Formula; Space group; Case; Functional; Remark; Result
amorphous Al2O3 with 7.2×10¹⁴ F atoms/cm²; -; reaction Al(acac)2* + F* + Sn(acac)2(g) → Al(acac)3* + SnF(acac)(g) at a top Al atom (originally bonded to 2 O and 2 F), 1.11 nm² cell; RPBE//r2SCAN+rVV10; "not checked against measurements; a state may be metastable; crowded by its periodic images; one patch of a glass that a learned potential made; the surface is metastable, as it has a lower form"; energy change on ligand uptake 0.13 eV
amorphous Ga-Zn oxide (Ga:Zn = 5:1); -; "Ga atom (neighbours O at 1.87, 1.89, 1.92, 2.05 and 2.18 Å; nearest metal Zn at 3.08 Å; 2.62 Å from the defect) at interstitial H (charge +1; as a hydroxyl; nearest metals Ga at 2.4 Å, Zn at 2.4 Å, Ga at 2.6 Å, Ga at 3.1 Å and Ga at 3.2 Å)"; LAK on r2SCAN geometries; "such values missed their lab check; a learned potential made the glass"; "gallium-71 quadrupolar coupling C_Q 16.3 MHz; η (EFG) 0.01"
GaInO4Zn; P2/m; F_i, with its cations ordered, in its lowest form at each charge; HSE06; "the same atoms are lower as another defect; the supercell may bias an open shell's anisotropy; not checked against measurements"; "change in formation energy per unit tensile biaxial strain in the (001) plane for charge state +1 with the Fermi level at the valence band maximum -148 meV/%; dE_f/dε (uniaxial stress ∥ [100], tensile ε > 0, q = +1, EF = E_VBM) -52 meV/%"
gas-phase reaction VI4 → VI3 + I; -; -; ωB97M(2)//PBE0-D3(BJ); -; bond-breaking enthalpy at 298 K 228.6 kJ/mol
NH3 adsorbed on Al/Ir-terminated IrAl(110); -; -; RPBE//rev-vdW-DF2; the same calculation in rev-vdW-DF2 missed its lab check on binding energies; "harmonic ΔG_ads at 200 °C, 10 Pa 0.66 eV; harmonic ΔG_ads at 300 °C, 10 Pa 0.88 eV; harmonic ΔG_ads at 400 °C, 10 Pa 1.10 eV"
amorphous Si3N4 (NH2: 4.3 nm⁻², NH: 4.3 nm⁻²); -; "C atom (bonded to 3 H and N; one of 8 alike) of intact adsorbed Sn(NMe2)4, coverage 0.86 per nm²"; PBEsol ΔSCF on r2SCAN+rVV10 geometries; "not checked against measurements; one small patch, and a learned potential made the glass; the surface is metastable, as it has a lower form; partly dissociated, with a bond stretched by over 18%; a bond of the surface opens"; C 1s CLS w.r.t. C coordinated to 3 H and 1 N in a free Sn(NMe2)4 molecule -0.92 eV
interstitial Si inside the layer of free-standing monolayer MoSi2N4; -; -; r2SCAN+rVV10 + SOC; such values missed their lab check; "(2+/+) level relative to the valence band maximum -0.59 eV; (2+/+) level's depth below the conduction band minimum 2.50 eV; (+2/+1) charge transition level relative to the vacuum level -6.07 eV"
pair of neutral Cr and Br atoms in vacuum; -; lowest electronic state found, positive if the Br end is positive; scalar-relativistic r2SCAN; -; μ(R = 2 Å) -3.28 D
AlRu(100); Pm-3m; 17.9 Å slab, relaxed in the 1×1 cell, cut between atomic planes 1.49 Å apart, with Ru outermost on one side and Al on the other, on the side cut with Al outermost, for the outermost Al atom; r²SCAN; r2SCAN probably overstates the clean faces' magnetism; "vertical shift from the bulk lattice site (positive towards the vacuum) -0.21 Å; magnitude of the lateral shift from the unrelaxed bulk position 0.00 Å; Bader effective charge Q 1.64 e; minimum Al-Ru distance 2.437 Å; atomic magnetic moment 0.00 μB"
the third intermediate in the aqueous cleavage of the Si-N bond of SiF3-NH2 (a cluster model of silicon nitride) by H3PO4; -; "3 further explicit waters, etchant at 1 mol/L, associative path; at this point: adduct"; B3LYP-D4/C-PCM; -; length of the Si–N bond to the leaving group 1.931 Å
B in an interstitial position at the (211) twin GB of C11b MoSi2; -; most stable interstitial site, one solute atom per 0.85 nm²; r²SCAN; not checked against measurements; segregation energy, E_seg, with the solute at an interstitial site in bulk MoSi2 as reference (negative for attraction) -1.22 eV
an adlayer of Cp on Al-terminated Al3Ti(110); -; 1.87 nm² cell; rev-vdW-DF2; "not checked against measurements; lies above a mixture of thinner and denser layers in rev-vdW-DF2"; ΔEf per adsorbate at 4.8 nm^-2 vs. CH4(g) and H2(g), mean 5.78 eV
dicobalt hexacarbonyl tert-butylacetylene adsorbed on TiN(111), with a full layer of O in the places of the next N, and H on one O in three; -; coverage 0.62 per nm², intact; r2SCAN+rVV10; "not checked against measurements; an idealized termination"; adsorption energy (negative if bound) -1.14 eV
TaN(001)/a-HfO2/TaN(001) stack with 4.8 additional O atoms per nm²; -; interface 2; PBEsol; "one small model of the interface; the same calculation in HSE06 failed its lab check"; electron Schottky barrier height at the metal/oxide interface 0.93 eV
H-covered Si(001)-2×1, strained by +1.5% in its plane; -; "reaction C (second layer) + Si (top layer) → C (top layer) + Si (second layer) (direct exchange between the top two layers; the two bonded atoms swap places directly, with no adatom or vacancy to help), 2.44 nm² cell"; transition-state theory on r2SCAN+rVV10; not checked against measurements; "log10 k (k in s⁻¹) at 400 °C -8.3; log10 k (k in s⁻¹) at 600 °C -3.3; log10 k (k in s⁻¹) at 800 °C -0.1; log10 k (k in s⁻¹) at 1000 °C 2.0"
TiCl4 adsorbed on bare diamond(100), with symmetric dimers (2×1); -; coverage 0.99 per nm², intact; RPA@PBEsol//r2SCAN+rVV10; "not checked against measurements; partly dissociated, with a bond stretched by over 18%"; adsorption energy (negative if bound) -1.52 eV
initially bare Si0.5Ge0.5(100), with buckled dimers (p(2×2)), after adsorbing 4.9 Br per nm²; -; 1.23 nm² cell; r2SCAN+rVV10; "from a provisional projection; one random arrangement of the alloy"; "mean ICOHP of the intact back bonds to Ge, Si before the modification (surface Ge bonded to 1 Br of the added atoms) -4.69 eV; mean ICOHP of the intact back bonds to Ge, Si after the modification (surface Ge bonded to 1 Br of the added atoms) -5.01 eV"
a-InGaZnO (In:Ga:Zn = 10:1:1); -; "O atom (bonded to 4 In; 3.16 Å from the defect) at an O vacancy holding two H (charge +2; as one H on metal and a hydroxyl; the missing O was bonded to 3 In and 1 Zn; nearest metals In at 1.9 Å, In at 2.3 Å, Zn at 2.6 Å, In at 2.8 Å and In at 3.4 Å)"; r²SCAN; "such values missed their lab check; a learned potential made the glass"; "electric quadrupole coupling constant C_Q of the O-17 nucleus -1.25 MHz; η (EFG) 0.81"
F interstitial in amorphous In-Ga-Zn-O (In:Ga:Zn = 4:2:3); -; at a site where it rests at charge -1 as a fluoride ion, with F bonded to In at 2.25 Å, In at 2.28 Å, Zn at 2.29 Å, Fermi level at the conduction band minimum, against ½F2; r²SCAN; "a learned potential made the glass; not checked against measurements; one site in one model"; E_f (q = -1) -3.15 eV
bare monoclinic HfO2(001); -; ordered monolayer of the thiol C10H5F17S (R-SH → RS* + H*, R = 1H,1H,2H,2H-perfluorodecyl, H* on a surface anion), 2.53 molecules per nm², 2 per cell; rev-vdW-DF2; "this kind of calculation missed its lab check; such changes were mostly too negative"; vacuum level shift ΔE_vac on coating, excluding band bending 0.01 eV
pair of neutral Ti and Ge atoms in vacuum; -; lowest electronic state found, classical scattering by the repulsive part of the potential, Ge striking Ti at rest, by laboratory energy; scalar-relativistic r2SCAN; not checked against measurements; "nuclear stopping power per unit atomic number density at 252 eV 446 eV Å²; nuclear stopping power per unit atomic number density at 755 eV 804 eV Å²; nuclear stopping power per unit atomic number density at 2517 eV 1340 eV Å²; nuclear stopping power per unit atomic number density at 7552 eV 2050 eV Å²"
subsurface interstitial H under the Co/Si-terminated CoSi2(110) surface; -; 1.2 H atoms/nm², most stable site up to 2.15 Å deep; r2SCAN+rVV10 on rescaled rev-vdW-DF2 geometries; the same calculation in rev-vdW-DF2 missed its lab check on pure metals; "dissolution energy of hydrogen (reference: 0.5 H2 gas, negative means exothermic) 0.81 eV; energy referenced to hydrogen adsorbed on the surface 1.17 eV"
reaction NiCp2* → Ni(cyclo[CCHCHCHCH])(Cp)* + H* on Ni(111); -; -; optB88-vdW//rev-vdW-DF2; the same calculation in rev-vdW-DF2 missed its lab check; "ETS − EIS, with the adsorbed reactant as initial state 0.93 eV; transition-state energy referenced to the vapor-phase reactant -0.71 eV"
Pd3S; Cmcm; r2SCAN structure, axes b < c < a; HSE06 + Boltzmann transport with a constant relaxation time; "the same calculation in r2SCAN missed its lab check on Hall coefficients for a constant mean free path; the mean Hall coefficient's sign depends on the scattering that is assumed; so anisotropic that a polycrystal's value can lie far from the mean"; "weak-field ordinary Hall coefficient at 295 K with the magnetic field along the a axis -13.8 ×10⁻¹⁰ m³/C; 295 K ordinary Hall coeff. (low field, B along b, − for electrons, + for holes) -2.01 ×10⁻¹⁰ m³/C; weak-field ordinary Hall constant at 295 K for a c-axis field (positive if hole-like) 2.33 ×10⁻¹⁰ m³/C; low-field ordinary Hall constant at 295 K, averaged over field directions (positive if hole-like) -4.48 ×10⁻¹⁰ m³/C"
aqueous cleavage of the Si-O bond of Si(OPO(OH)2)(OSiH3)2-OSiH3 (a cluster model of SiO2) by H3PO4; -; 3 further explicit waters, etchant at 1 mol/L, an alternative to the lowest path found, associative path; LC-ωPBE-D3(BJ)/SMD//B3LYP-D4; this method missed its lab check; Gibbs free energy of activation ΔG‡ at 25 °C for the greatest climb from the reactants or any previously reached minimum 43.4 kJ/mol
a free-standing (001) film of 8 cation layers cut from polar orthorhombic (Pca21) ZrO2; -; polar axis c, in-plane lattice relaxed, with areas as cut, bare, faces named by its polarization as cut; r2SCAN+rVV10; "not checked against measurements; the film left that phase as it relaxed, and what it became depends on the search"; "slab energy in excess of the bulk crystal divided by the total area of both surfaces 1.518 J/m2; excess energy over the monoclinic bulk crystal (space group P21/c) 350.9 meV per cation; vacuum level step across the film (positive-polarization side minus negative-polarization side) 0.00 eV"
GaAs(110) surface with every topmost Ga capped by one OH and every topmost As by one H; -; "C atom (in C3H9Si; bonded to 3 H and Si; one of 3 alike) of the adsorbed product of the step O-H* + SiMe3(NMe2) → O-SiMe3* + HNMe2, coverage 0.74 per nm²"; HSE06 ΔSCF on r2SCAN+rVV10 geometries; "not checked against measurements; the surface is metastable, as it has a lower form; the product may have lower forms"; C 1s core-electron binding energy (CEBE) relative to that of C with 3 H and one Si as bonded neighbours in the free Me3SiNMe2 molecule -1.09 eV
AlN(10-10), with one NH2 on each top Al and one H on each top N, after replacing 2.2 NH2 per nm² by F; -; reaction NH2(surface) + 1/2 F2(g) → F(surface) + 1/2 N2(g) + H2(g), 0.93 nm² cell; RPBE//r2SCAN+rVV10; not checked against measurements; mean reaction energy between zero coverage and this coverage -3.46 eV
amorphous indium zinc oxide with an atomic In:Zn ratio of 1:3; -; "In atom (bonded to 5 O; to 6 O without the defect; 2.44 Å from the defect) at an O vacancy holding two H (charge +2; as one H on metal and a hydroxyl; the missing O was bonded to 1 In and 3 Zn; nearest metals Zn at 2.0 Å, Zn at 2.3 Å, Zn at 2.4 Å, In at 2.4 Å and Zn at 3.2 Å)"; LAK on r2SCAN geometries; "such values missed their lab check, which had only other elements; a learned potential made the glass"; ¹¹⁵In C_Q 267 MHz
the Σ9 (110)/(-7-78)[1-10] asymmetric tilt grain boundary in bcc W; -; -; r2SCAN + Landauer transport; "this method missed its lab check; may not be converged"; "RA 1.74 fΩ m²; mean electron reflection probability for incidence from the (110) grain 57.8 %; mean electron reflection probability for incidence from the (-7-78) grain 60.0 %; conductance per area from the Landauer formula 0.3384 ×10¹⁵ S/m²"
BPSG oxide with atomic ratios B/Si = 3/14 and P/Si = 2/14 (simulation cell Si28B6P4O75); -; one HCl molecule; PBE0-D3(BJ) on r2SCAN+rVV10 geometries; "not checked against measurements; the glass is a bond-switching model; for the intact gas, which may also react with the glass; in some cells the gas reacts beyond the saddle, or the top is approximate, as no saddle converged"; "median activation energy of permeability for 5 model cells (peak of the lowest-barrier path across the glass, gas-phase reference) 1.02 eV; median migration energy Em of 5 model cells (deepest site to the peak of the lowest-barrier path across the glass) 1.53 eV"
Y,Ge-codoped polar orthorhombic (Pca2_1) ZrO2 with Y on 6.25% and Ge on 3.12% of the cation sites and compensating vacancies on 1.56% of the O sites; -; stress-free, one quasi-random Zr29Y2GeO63 cell; r2SCAN+rVV10; -; "volumetric mass density 5.930 g/cc; effective polar phonon frequency ω_eff 287 cm⁻¹"